DFT results

Task: estimate the DFT (r2SCAN) result for Ru3 Si1 in Fm3̄m, no. 225.
Answer: density 10.16 g/cm³, mean distance to the nearest neighbour 2.601 Å, lattice constant a 6.006 Å and mean distance from the Ru site to its 8 nearest neighbours 2.601 Å

Task: estimate the DFT (r2SCAN) result for rutile iridium(IV) oxide (-2.4% biaxial strain parallel to (110)).
Answer: density of states within about 0.2 eV of the Fermi level 0.455 states/eV per atom, Drude plasma energy (mean over directions) 3.945 eV, resistivity times mean free path, ρλ (mean over directions) 12.02 10⁻¹⁶ Ω m², energy relative to the unstrained cell 30.11 meV/atom and mean in-plane stress, positive in tension -19.77 GPa

Task: estimate the PET-OMAD-S (machine-learned potential) result for Nb2 Pt1 in P4/nmm, no. 129.
Answer: formation energy -0.38 eV per atom

Q: What does hybrid DFT (HSE06) give for Cu1 In5 in P4/mmm, no. 123?
A: The formation energy is 0.03 eV per atom.

Q: What does PET-OMat-S (machine-learned potential) give for Ga1 Ge1 Si2 in R3m, no. 160?
A: The formation energy is 0.35 eV per atom.

Q: What does PBEsol+U give for Cd1 Mg2 Se3 Te1 Zn1 in Pmm2, no. 25?
A: The electron effective mass is 0.14 electron masses.

Task: estimate the DFT (PBEsol) result for Co1 Fe1 Pt2 in I4̄m2, no. 119 (remark: not the ground state).
Answer: bulk modulus 253 GPa

Task: estimate the DFT-LDA result for Au2 S4 W1 in I4̄2m, no. 121.
Answer: lowest optical phonon at the zone centre (negative if imaginary) 42.12 cm⁻¹

Q: What does PET-MAD-S 1.6 (machine-learned potential) give for Cd5 Hg1 S2 Te4 in P3m1, no. 156 (remark: without LO-TO splitting)?
A: The highest zone-center phonon is 268 cm⁻¹.

Q: What does DFT (PBEsol) give for Al3 As5 B1 Ga1 in R3m, no. 160 ((0001) biaxial strain, ε∥ = +1.5%, ε⊥ = 0)?
A: The lowest optical phonon at the zone centre (negative if imaginary) is 47.08 cm⁻¹.

Q: What does HSE06+D3(BJ) give for HfNb3S6Te2 in P3m1?
A: The density of states within about 0.4 eV of the Fermi level is 0.484 states/eV per atom.

Q: What does TPSS give for Hf1 In3 N4 in Pm3̄m, no. 221 ((110) biaxial strain, ε∥ = +1.6%, ε⊥ = 0)?
A: The density of states within about 0.2 eV of the Fermi level is 0.275 states/eV per atom, the energy relative to the unstrained cell is 6.748 meV/atom and the mean in-plane stress, positive in tension is 5.897 GPa.

Task: estimate the DFT (PBEsol) result for Al2 N1 P1 in P4̄m2, no. 115.
Answer: volume 14.8 Å³ per atom

Task: estimate the DFT (r2SCAN) result for Ag1 In1 Sr1 in Imm2, no. 44.
Answer: electron-phonon coupling constant λ 0.343 and electrons' mean free path at 300 K 7.951 nm

Q: What does DFT (r2SCAN) give for Ge2 La1 Pd1 Si1 in I4mm, no. 107 (+1% biaxial strain parallel to (100)) (remark: without LO-TO splitting)?
A: The highest zone-center phonon is 330 cm⁻¹.

Task: estimate the DFT (PBEsol) result for Bi1 La1 O2 Se1 in I4mm, no. 107 (using the LaBiO₂Te cell parameters) (remark: doubtful: two programs disagree under PBEsol).
Answer: mean electronic relative permittivity 9.074 and long-wavelength refractive index (mean over directions) 3.012

Task: estimate the DFT-LDA result for As1 Au1 Rb2 in Cmcm, no. 63.
Answer: hole mass (harmonic mean over directions) 1.170 m_e, shear modulus (Hill average) 11.93 GPa, Young's modulus (Hill average) 31.36 GPa, Poisson's ratio (Hill average) 0.314 and longitudinal speed of sound in a polycrystal 2.665 km/s

Q: What does mBEEF give for In2N in P63mc?
A: The volume is 17.2 Å³ per atom.

Task: estimate the PET-OMAD-S (machine-learned potential) result for Cu2 Ti3 in I4/mmm, no. 139 (at 4 gigapascals).
Answer: lowest optical phonon at the zone centre (negative if imaginary) 154.3 cm⁻¹

Q: What does DFT (PBEsol) give for Ba1 N1 Nb1 O2 in P4mm, no. 99?
A: The volume is 14.2 Å³ per atom.

Q: What does DFT (r2SCAN) give for Ca2 S1 Te2 Zn1 in Immm, no. 71 (remark: without LO-TO splitting)?
A: The highest zone-center phonon is 263 cm⁻¹.

Task: estimate the DFT (PBEsol) result for Ag3 Ca1 Mg2 in P4/mmm, no. 123 (remark: without LO-TO splitting).
Answer: highest zone-center phonon 232 cm⁻¹

Q: What does LAK give for Cr2 Mn1 Ta1 in F4̄3m, no. 216?
A: The volume is 13.3 Å³ per atom.

Task: estimate the DFT (r2SCAN) result for Pb3 Pt2 Se2 Te3 in R3m, no. 160.
Answer: density of states within about 0.2 eV of the Fermi level 0.339 states/eV per atom

Q: What does MACE-MPA-0 (machine-learned potential) give for ordered Mg₀.₅Zn₀.₅O in Pmn2₁, no. 31 ((001) biaxial strain, ε∥ = +1.6%, ε⊥ = 0)?
A: The energy relative to the unstrained cell is 5.086 meV/atom and the mean in-plane stress, positive in tension is 3.828 GPa.

Task: estimate the hybrid DFT (HSE06) result for Ag1 Ga1 Se1 Te1 in Cc, no. 9 (at 3 gigapascals) (remark: without LO-TO splitting).
Answer: highest zone-center phonon 253 cm⁻¹

Task: estimate the hybrid DFT (HSE06) result for Al4 N3 P1 in Pm, no. 6.
Answer: volume 12.4 Å³ per atom

Q: What does hybrid DFT (HSE06) give for Au1 I2 Tl1 in C2/m, no. 12?
A: The theoretical band gap is 2.41 eV.

Q: What does MACE-MPA-0 (machine-learned potential) give for In3 La1 Pd1 in I4mm, no. 107 (remark: without LO-TO splitting)?
A: The highest zone-center phonon is 186 cm⁻¹.

Task: estimate the DFT (PBEsol) result for ordered Si₀.₅Sn₀.₅O₂ in Cmmm, no. 65.
Answer: theoretical band gap 2.07 eV

Task: estimate the PET-MAD-S 1.6 (machine-learned potential) result for ordered Sn₀.₂₅Ge₀.₇₅C₂ in P3m1, no. 156.
Answer: formation energy 0.99 eV per atom

Q: What does r²SCAN+rVV10 give for Cd2 Pb1 Rb2 Se4 in C2/m, no. 12?
A: The formation energy is -0.98 eV per atom.